Calculated properties

We ran LAK on r2SCAN geometries on an In atom (bonded to 5 O; 3.81 Å from the defect) at an O vacancy (charge 0; the missing O was bonded to 2 In and 2 Ga; nearest metals Ga at 1.8 Å, In at 1.9 Å, Ga at 2.4 Å, In at 2.6 Å and Ga at 3.4 Å) in low-density a-InGaZnO$_{4}$ model with ρ = 5.53 g·cm⁻³ (remark: such values missed their lab check, which had only other elements; a learned potential made the glass) and found that its quadrupole coupling C_Q of ¹¹⁵In is -220 MHz.

When the recoil ejection of SiO3 from the surface of β-Si$_{3}$N$_{4}$ (10$\bar{1}$0), starting from the bare surface, with 3 O in place of 2 N at 3.0 per nm² (E$_{kick}$ = 27.13 eV away from the surface along its normal, on SiO$_{3}$ as a whole incl. bridging ligands, single run, 1 Si-N and 3 O-Si anchoring bonds, Si 1.04 Å below the topmost atom, 1.32 nm² cell, 0 K) is calculated with r2SCAN molecular dynamics, the rise of the SiO3 (at 66.2 fs) is 3.56 Å, the rise of the SiO3 (at 78.61 fs) is 4.01 Å, the rise of the SiO3 (at 93.87 fs) is 4.51 Å and the rise of the SiO3 (at 110.17 fs) is 5.03 Å.

When an O atom (bonded to 3 In and 1 Ga; 2.67 Å from the defect) at an O vacancy holding one H (charge +1; as H on metal; the missing O was bonded to 4 In; nearest metals In at 2.2 Å, In at 2.2 Å, In at 2.4 Å, In at 2.6 Å and In at 3.6 Å) in a-In-Ga-O (cation ratio In:Ga = 2:1) is calculated with r²SCAN (remark: such values missed their lab check; a learned potential made the glass), the quadrupole coupling C_Q of ¹⁷O is 2.93 MHz and the field-gradient asymmetry η is 0.77.

When the reaction SbH* → Sb* + H* (decomposition of an adsorbed fragment; the group's H moves to a surface Ge atom that is three or more bonds from its site) bridging neighbouring atoms of two dimers in one row (Ge and Ge) on otherwise clean germanium (001)-(2×1) surface (surface cell area 2.56 nm²) is calculated with r2SCAN+rVV10, the H-Ge distance at the transition state (a bond that the reaction forms) is 2.02 Å, the Sb-H distance at the transition state (a bond that the reaction breaks) is 2.11 Å and the lower bound on the transition state's imaginary frequency is 851 cm-1.